Computed values

[RPBE on r2SCAN+rVV10 geometries] shorted metal-ferroelectric-metal structure of Pca2_1 Hf₀.₅Zr₀.₅O₂(001) with O-terminated IrO₂(100) as top and bottom electrodes, 8 cation planes thick, ordered alloy, rutile IrO2 strained to fit the film, abrupt single-domain model, polarization counted from cubic fluorite, with 1 O removed for each outermost cation at its top interface, polarized away from the top interface (remark: not checked against measurements; an electrode reconstructed; the reference film became distorted at an interface): ΔΦ_Bn (top interface, vs. stoichiometric interface) = -1.09 eV
[r2SCAN ΔSCF on HSE06 geometries] SiO₂/4H-SiC(112̄0) stack, C atom (bonded to 3 Si at 1.77 to 1.78 Å; 2.1 Å from the defect's centre; 5.1 Å into the 4H-SiC from the interface) at a Si vacancy (charge -3; spin moment 1 μB; 6.8 Å into the 4H-SiC from the interface) in a stack (remark: atoms' shifts narrowly missed their lab check; one small model of the interface; the mean of any spin-split line): C 1s binding energy minus its average over interior sites of the 4H-SiC without the defect = -3.09 eV
[r2SCAN + one-dimensional multiphonon theory with HSE06 coupling] wurtzite AlN in P63mc, Zn on Al's site next to a vacancy of N, net spin 1 μB at charge +1 and 0 μB at charge 0 (remark: depends on where the coupling is taken; such values missed their lab check badly, and real capture can be far faster): direct nonradiative multiphonon hole capture cross section at T = 300 K, initial charge state 0 = 1.5e-15 cm²
[DFT-r2SCAN] indium gallium zinc oxide in No. 10, nearest-neighbor N_{O}–Sn_{Ga} pair, with its cations ordered, on the O site with 2 Ga + 2 Zn neighbours at a mean 2.03 Å, net spin 1 μB at charge +3 and 0 μB at charge +2 (remark: one charge is never the lowest (negative U); the pair isn't bound at some charges; one charge would lose its carrier to a band; such barriers missed their lab check, and real ones can be far lower): height of the crossing point above the initial-state minimum in the configuration coordinate diagram, electron capture at q = +3 = 0.18 eV, height of the crossing point above the initial-state minimum in the configuration coordinate diagram, hole capture at q = +2 = 0.48 eV
[HSE06-D3(BJ)//r2SCAN+rVV10] GaN(0001) with 75% of the surface Ga atoms terminated by NH₂ and 25% by NH₃, etch step *Ga + *NH2 + HF(g) + HF(g) → *Ga-F + HF(g) + NH3(g) (HF turning NH2 into NH3, with a second HF as the proton's relay), 1.05 nm² cell (remark: not checked against measurements; a barrierless path may exist; a higher saddle may lie on the way; the polar slab has an unscreened field; the saddle covers only a later part of the step): reaction barrier with respect to the path's starting point = 1.43 eV, transition-state energy relative to the separated reactants = -0.27 eV
[RPBE on rescaled r2SCAN geometries] molybdenum in No. 229, pair of substitutional silicon (replacing molybdenum) and interstitial oxygen atoms, 108-site supercell, 2.76 Å apart, sharing no host neighbours, O beside 5 Mo (remark: not checked against measurements; the interaction reaches far, so further shells and periodic images may matter): binding energy (positive for attraction) = 0.220 eV
[ωB97M-V//ωB97X-D3(BJ)] gaseous Cr(CO)5(NH3)⁺, cation of: amminepentacarbonylchromium: multiplicity of the most stable spin state = 2
[HSE06 ΔSCF on r2SCAN+rVV10 geometries] hydroxylated α-Al₂O₃(0001) (15.3 bridging OH/nm²), C atom (in a molecule with no bond to the surface; bonded to H and 2 C; one of 5 alike) of intact adsorbed SiPh(OMe)3, coverage 0.73 per nm² (remark: its lab check passed, but had no case like this): C 1s BE (vs. E_vac of the adsorbate-free surface, one-point calibration to experiment) = 289.79 eV